crystal, case, method, remark, vacuum level at the polarization's positive face minus that at its negative face [eV]
unsupported 8-cation-layer (011) slab cleaved from ferroelectric o-Hf0.5Zr0.5O2 (Pca21), "P ∥ c, alternating Hf/Zr planes, 1 × (OH⁻ on the P+ face, H⁺ on the P− face) adsorbed per 37 Å²", r²SCAN+rVV10, not checked against measurements; sensitive to the arrangement of H, 1.24
a free-standing (011) film of 8 cation layers cut from polar orthorhombic (Pca21) ZrO2, "polar axis c, with 2 H2O taken up on each face and 1 × (H⁺ taken off on the positive face and H⁺ added on the negative face) per 38 Å² cell", r²SCAN on r²SCAN+rVV10 geometries, not checked against measurements; sensitive to the arrangement of H, 1.13
a free-standing (011) film of 6 cation layers cut from polar orthorhombic (Pca21) HfO2, "polar axis c, with 1 × (OH⁻ added on the positive face and H⁺ added on the negative face) per 37 Å² cell", r²SCAN on r²SCAN+rVV10 geometries, not checked against measurements; sensitive to the arrangement of H, 1.19